Simulation summary

Q: What does RPBE on r2SCAN geometries give for Rh diffusion by exchange with a vacancy in niobium trialuminide (space group I4/mmm, no. 139) (Al-site substitutional–vacancy pair, vacancy also on the Al site) (remark: not checked against measurements)?
A: The solute-vacancy binding energy (positive if they attract) is -0.24 eV.

Task: estimate the PBEsol on r2SCAN geometries result for Os diffusion by exchange with a vacancy in TiRu (space group Pm-3m, no. 221) (Ti-site substitutional–vacancy pair, vacancy also on the Ti site) (remark: not checked against measurements; may not be converged with the cell's size).
Answer: solute-vacancy binding energy (positive if they attract) 0.18 eV